Simulation summary

HSE06 on r2SCAN geometries predicts that ZnO (hexagonal, P63mc) with 2.78% Mo occupancy on the Zn site (1.2×10²¹ cm⁻³) (periodic doping, neutral charge state, lattice vectors held at pristine r2SCAN values, 3m symmetry at the dopant, SOC off) (remark: not checked against measurements) has a computed mean energy of the majority-spin impurity band in the gap (above the valence band edge) of 0.97 eV, a computed bottom of the majority-spin impurity band in the gap (above the valence band edge) of 0.95 eV, a computed top of the majority-spin impurity band in the gap (above the valence band edge) of 0.99 eV, a filling of the majority-spin impurity band in the gap of 100 %, a share on Mo of the majority-spin impurity band in the gap of 68 % and a share on Mo's neighbors of the majority-spin impurity band in the gap of 21 %.
LAK on r2SCAN geometries predicts that SiGe (F-43m) with N on 0.926% of the Si sites (2.2×10²⁰ cm⁻³) (ordered alloy, periodic array of neutral dopants, at the undoped r2SCAN lattice, no spin-orbit coupling) (remark: not checked against measurements) has a computed mean energy of the majority-spin impurity band in the gap (above the valence band edge) of 0.51 eV, a computed bottom of the majority-spin impurity band in the gap (above the valence band edge) of 0.36 eV, a computed top of the majority-spin impurity band in the gap (above the valence band edge) of 0.55 eV, a filling of the majority-spin impurity band in the gap of 99 %, a share on N of the majority-spin impurity band in the gap of 13 % and a share on N's neighbors of the majority-spin impurity band in the gap of 38 %.
LAK on r2SCAN geometries gives Ga-doped 4H-SiC (P6₃mc, 1.56% of C sites substituted, 7.6×10²⁰ cm⁻³) (periodically repeated neutral dopants, h site coordinated by 4 Si, r2SCAN lattice constants of the pristine host, site symmetry 3m, no SOC) (remark: not checked against measurements; another form is close in energy, and other methods may prefer it) a computed mean energy of the majority-spin impurity band in the gap (above the valence band edge) of 0.85 eV, a computed bottom of the majority-spin impurity band in the gap (above the valence band edge) of 0.60 eV, a computed top of the majority-spin impurity band in the gap (above the valence band edge) of 1.09 eV, a filling of the majority-spin impurity band in the gap of 100 %, a share on Ga of the majority-spin impurity band in the gap of 30 % and a share on Ga's neighbors of the majority-spin impurity band in the gap of 24 %.
LAK on r2SCAN geometries predicts that 4H-SiC:N (P63mc, [N] = 1.0×10²¹ cm⁻³, 2.08% of Si sites) (periodically repeated neutral dopants, h site coordinated by 4 C, r2SCAN lattice constants of the pristine host, site symmetry 3m, no SOC) (remark: not checked against measurements; another form is close in energy, and other methods may prefer it) has a computed mean energy of the majority-spin impurity band in the gap (above the valence band edge) of 1.12 eV, a computed bottom of the majority-spin impurity band in the gap (above the valence band edge) of 1.11 eV, a computed top of the majority-spin impurity band in the gap (above the valence band edge) of 1.13 eV, a filling of the majority-spin impurity band in the gap of 100 %, a share on N of the majority-spin impurity band in the gap of 35 % and a share on N's neighbors of the majority-spin impurity band in the gap of 33 %.
TASK on r2SCAN geometries gives Mo-substituted In₂O₃ (Ia-3, 6.25% of the In sublattice, dopant concentration 1.9×10²¹ cm⁻³) (periodic neutral impurity centers of point group -3, first coordination shell of 6 O, pristine r2SCAN lattice vectors, non-SOC calculation) (remark: not checked against measurements; another form is close in energy, and other methods may prefer it) a computed mean energy of the majority-spin impurity band in the gap (above the valence band edge) of 2.50 eV, a computed bottom of the majority-spin impurity band in the gap (above the valence band edge) of 2.48 eV, a computed top of the majority-spin impurity band in the gap (above the valence band edge) of 2.52 eV, a filling of the majority-spin impurity band in the gap of 100 %, a share on Mo of the majority-spin impurity band in the gap of 78 % and a share on Mo's neighbors of the majority-spin impurity band in the gap of 11 %.
LAK on r2SCAN geometries predicts that C2/m β-Ga₂O₃ with 1.67% W substitution on the Ga sublattice (6.3×10²⁰ dopants/cm³) (neutral dopant in a periodic supercell, site coordinated by 6 O, undoped r2SCAN lattice parameters, Cs site symmetry, without SOC) (remark: not checked against measurements; dopant states pin the Fermi level, so the carrier count is an estimate) has a computed mean energy of the majority-spin impurity band in the gap (above the valence band edge) of 3.00 eV, a computed bottom of the majority-spin impurity band in the gap (above the valence band edge) of 2.99 eV, a computed top of the majority-spin impurity band in the gap (above the valence band edge) of 3.00 eV, a filling of the majority-spin impurity band in the gap of 100 %, a share on W of the majority-spin impurity band in the gap of 80 % and a share on W's neighbors of the majority-spin impurity band in the gap of 9 %.
TASK on r2SCAN geometries gives zinc-blende SiC (3C, F-43m) with 3.12% N substitution on the Si sublattice (1.5×10²¹ dopants/cm³) (periodic doping, neutral charge state, lattice vectors held at pristine r2SCAN values, 3m symmetry at the dopant, SOC off) (remark: not checked against measurements; the valence band edge is ill-defined) a computed mean energy of the majority-spin impurity band in the gap (above the valence band edge) of 1.09 eV, a computed bottom of the majority-spin impurity band in the gap (above the valence band edge) of 0.83 eV, a computed top of the majority-spin impurity band in the gap (above the valence band edge) of 1.23 eV, a filling of the majority-spin impurity band in the gap of 100 %, a share on N of the majority-spin impurity band in the gap of 34 % and a share on N's neighbors of the majority-spin impurity band in the gap of 33 %.
HSE06 on r2SCAN geometries predicts that InGaZnO4 (R3m) with Nb on 11.1% of the Ga sites (1.4×10²¹ cm⁻³) (crystal with Ga and Zn in separate layers, periodic array of neutral dopants, at the undoped r2SCAN lattice, site symmetry m, no spin-orbit coupling) (remark: not checked against measurements; another form is close in energy, and other methods may prefer it) has a computed mean energy of the majority-spin impurity band in the gap (above the valence band edge) of 2.88 eV, a computed bottom of the majority-spin impurity band in the gap (above the valence band edge) of 2.88 eV, a computed top of the majority-spin impurity band in the gap (above the valence band edge) of 2.90 eV, a filling of the majority-spin impurity band in the gap of 100 %, a share on Nb of the majority-spin impurity band in the gap of 76 % and a share on Nb's neighbors of the majority-spin impurity band in the gap of 16 %.
HSE06 on r2SCAN geometries gives N-doped Si (Fd-3m, 7.7×10²⁰ cm⁻³, 1.56 at.% substitutional N) (periodic doping, neutral charge state, lattice vectors held at pristine r2SCAN values, 3m symmetry at the dopant, SOC off) (remark: not checked against measurements; another form is close in energy, and other methods may prefer it) a computed mean energy of the majority-spin impurity band in the gap (above the valence band edge) of 0.07 eV, a computed bottom of the majority-spin impurity band in the gap (above the valence band edge) of 0.04 eV, a computed top of the majority-spin impurity band in the gap (above the valence band edge) of 0.14 eV, a filling of the majority-spin impurity band in the gap of 100 %, a share on N of the majority-spin impurity band in the gap of 9 % and a share on N's neighbors of the majority-spin impurity band in the gap of 35 %.
DFT-r2SCAN predicts that 4H-SiC (P63mc) with Ga on 2.08% of the C sites (1.0×10²¹ cm⁻³) (periodic array of neutral dopants, site beside 4 Si (hexagonal), at the undoped r2SCAN lattice, site symmetry 3m, no spin-orbit coupling) (remark: not checked against measurements; another form is close in energy, and other methods may prefer it; the valence band edge is ill-defined) has a computed mean energy of the majority-spin impurity band in the gap (above the valence band edge) of 0.66 eV, a computed bottom of the majority-spin impurity band in the gap (above the valence band edge) of 0.57 eV, a computed top of the majority-spin impurity band in the gap (above the valence band edge) of 0.77 eV, a filling of the majority-spin impurity band in the gap of 100 %, a share on Ga of the majority-spin impurity band in the gap of 29 % and a share on Ga's neighbors of the majority-spin impurity band in the gap of 23 %.
TASK on r2SCAN+rVV10 geometries gives 2H-MoSe2 (P63/mmc) with Re on 2% of the Mo sites (3.2×10²⁰ cm⁻³) (bulk layered crystal, periodic array of neutral dopants, at the undoped r2SCAN+rVV10 lattice, no spin-orbit coupling) (remark: not checked against measurements; its carriers are neither clearly free nor bound) a computed mean energy of the majority-spin impurity band in the gap (above the valence band edge) of 1.17 eV, a computed bottom of the majority-spin impurity band in the gap (above the valence band edge) of 1.11 eV, a computed top of the majority-spin impurity band in the gap (above the valence band edge) of 1.22 eV, a filling of the majority-spin impurity band in the gap of 68 %, a share on Re of the majority-spin impurity band in the gap of 22 % and a share on Re's neighbors of the majority-spin impurity band in the gap of 6 %.
LAK on r2SCAN geometries predicts that 3C-SiC (F-43m) with B on 0.926% of the C sites (4.5×10²⁰ cm⁻³) (periodic array of neutral dopants, at the undoped r2SCAN lattice, no spin-orbit coupling) (remark: not checked against measurements; its carriers are neither clearly free nor bound; the valence band edge is ill-defined) has a computed mean energy of the majority-spin impurity band in the gap (above the valence band edge) of 0.08 eV, a computed bottom of the majority-spin impurity band in the gap (above the valence band edge) of 0.04 eV, a computed top of the majority-spin impurity band in the gap (above the valence band edge) of 0.13 eV, a filling of the majority-spin impurity band in the gap of 95 %, a share on B of the majority-spin impurity band in the gap of 11 % and a share on B's neighbors of the majority-spin impurity band in the gap of 11 %.
LAK on r2SCAN geometries gives N-doped Si (Fd-3m, 3.9×10²⁰ cm⁻³, 0.781 at.% substitutional N) (periodic doping, neutral charge state, lattice vectors held at pristine r2SCAN values, 3m symmetry at the dopant, SOC off) (remark: not checked against measurements; another form is close in energy, and other methods may prefer it) a computed mean energy of the majority-spin impurity band in the gap (above the valence band edge) of 0.06 eV, a computed bottom of the majority-spin impurity band in the gap (above the valence band edge) of 0.02 eV, a computed top of the majority-spin impurity band in the gap (above the valence band edge) of 0.10 eV, a filling of the majority-spin impurity band in the gap of 100 %, a share on N of the majority-spin impurity band in the gap of 11 % and a share on N's neighbors of the majority-spin impurity band in the gap of 35 %.
TASK on r2SCAN geometries predicts that InGaZnO4 (R3m) with W on 11.1% of the Zn sites (1.4×10²¹ cm⁻³) (crystal with Ga and Zn in separate layers, periodic array of neutral dopants, at the undoped r2SCAN lattice, site symmetry m, no spin-orbit coupling) (remark: not checked against measurements) has a computed mean energy of the majority-spin impurity band in the gap (above the valence band edge) of 2.47 eV, a computed bottom of the majority-spin impurity band in the gap (above the valence band edge) of 2.44 eV, a computed top of the majority-spin impurity band in the gap (above the valence band edge) of 2.50 eV, a filling of the majority-spin impurity band in the gap of 100 %, a share on W of the majority-spin impurity band in the gap of 71 % and a share on W's neighbors of the majority-spin impurity band in the gap of 17 %.
LAK on r2SCAN geometries predicts that N-doped 4H-SiC (P6₃mc, 1.56% of Si sites substituted, 7.6×10²⁰ cm⁻³) (ordered array of neutral impurities on quasi-cubic (k) sites, 4 nearest-neighbor C, pure host's r2SCAN lattice, local symmetry C1h, spin-orbit coupling neglected) (remark: not checked against measurements; another form is close in energy, and other methods may prefer it; the valence band edge is ill-defined) has a computed mean energy of the majority-spin impurity band in the gap (above the valence band edge) of 1.05 eV, a computed bottom of the majority-spin impurity band in the gap (above the valence band edge) of 0.92 eV, a computed top of the majority-spin impurity band in the gap (above the valence band edge) of 1.11 eV, a filling of the majority-spin impurity band in the gap of 100 %, a share on N of the majority-spin impurity band in the gap of 35 % and a share on N's neighbors of the majority-spin impurity band in the gap of 33 %.
LAK on r2SCAN geometries predicts that 4H-SiC:In (P63mc, [In] = 3.0×10²¹ cm⁻³, 6.25% of Si sites) (periodically repeated neutral dopants, h site coordinated by 4 C, r2SCAN lattice constants of the pristine host, site symmetry 3m, no SOC) (remark: not checked against measurements; another form is close in energy, and other methods may prefer it; its carriers are neither clearly free nor bound; the valence band edge is ill-defined) has a computed mean energy of the majority-spin impurity band in the gap (above the valence band edge) of 0.07 eV, a computed bottom of the majority-spin impurity band in the gap (above the valence band edge) of -0.45 eV, a computed top of the majority-spin impurity band in the gap (above the valence band edge) of 0.44 eV, a filling of the majority-spin impurity band in the gap of 83 %, a share on In of the majority-spin impurity band in the gap of 19 % and a share on In's neighbors of the majority-spin impurity band in the gap of 50 %.